Simulation summary

When Ge2Al2O5 (P-3m1) is calculated with r2SCAN (remark: doubtful: it includes the strain energy of another functional's geometry), the formation energy is -1.87 eV per atom.
When a sheet of HfSnS2Se2 (+1.5% uniaxial strain along a shortest lattice vector, other dimensions held) is calculated with PBE, the calculated band gap is 0.00 eV.
When In2AlAs2Sb (Imm2) (+2.4% uniaxial strain parallel to [001]) is calculated with LDA, the volume is 27.6 Å³ per atom.
When Cd4Se3Te (Pmm2) (using the Hg4Se3Te cell parameters) is calculated with LDA, the shear modulus (Hill average) is 16.47 GPa, the Young's modulus (Hill average) is 44.37 GPa, the Poisson's ratio (Hill average) is 0.347, the longitudinal speed of sound in a polycrystal is 3.503 km/s and the transverse speed of sound in a polycrystal is 1.696 km/s.
We ran PBEsol on half-Heusler TiCoSb (pressure: 4 GPa) and found that its electron effective mass is 2.02 electron masses.
When Pb3SnS2Se2 (Pmmm) (-3% uniaxial strain parallel to [100]) is calculated with PBE, the energy relative to the unstrained cell is 4.748 meV/atom and the uniaxial stress, positive in tension is -1.773 GPa.
When InGaSb2 (P3m1) is calculated with rev-vdW-DF2, the calculated band gap is 0.00 eV. When Ga0.5In0.5Sb (alloy, F-43m) is measured, the band gap is 0.34 eV.
We ran LDA on In2GaP3 (Imm2) and found that its bulk modulus is 76 GPa.